First-principles data

[GGA-PBEsol] thallium(I) hexafluorophosphate in R3̄m, no. 166, +1.6% biaxial strain parallel to (0001), zero out-of-plane strain (remark: doubtful: two programs disagree under PBEsol): n_e − n_o = 0.046
[GGA-PBEsol] MnZnGe in P4/nmm, no. 129 (remark: not the ground state): calculated bandgap = 0.00 eV
[rVV10] InGaS₃ in Cmc2₁, no. 36, +1.5% biaxial strain parallel to (010), zero out-of-plane strain: lowest zone-center optical phonon frequency (negative if imaginary) = 38.45 cm^-1
[r2SCAN-L] CsLi₂F₃ in I4/mmm, no. 139: cell volume per atom = 13.3 Å3/atom
[rVV10] HfTa₂Pt₂S₁₀ in C2/m, no. 12, biaxial ε_∥ = -1.5%, (100) plane: calculated bandgap = 0.00 eV
[optB86b-vdW] Ga2TeSe in R-3m: density of electronic states g(E) within roughly 0.2 eV on either side of the Fermi level = 0.404 states/eV per atom, avg. Fermi velocity v_F = 9.470 10⁵ m/s
[HSE12s] LaCuSi₃ in I4mm, no. 107: calculated bandgap = 0.00 eV
[HSE] NiCo₂Cd₃ in P4/mmm, no. 123, lattice parameters set to NiCo₂Al₃ values: magnetization M = 0.42 Bohr magnetons per atom
[HSE] NbAg₄ in I4/m, no. 87, -3% biaxial strain parallel to (001), zero out-of-plane strain: lowest zone-center optical phonon frequency (negative if imaginary) = 128.2 cm^-1
[MACE-MPA-0 (machine-learned potential)] SrMgTe₂ in R3̄m, no. 166: cell volume per atom = 31.7 Å3/atom
[TASK] LiBaScP₂ in I4̄m2, no. 119: hole effective mass (harmonic mean over directions) = 0.786 m_e
[vdW-DF3-opt1] YHSe₂ in Pmn2₁, no. 31: cell volume per atom = 23.4 Å3/atom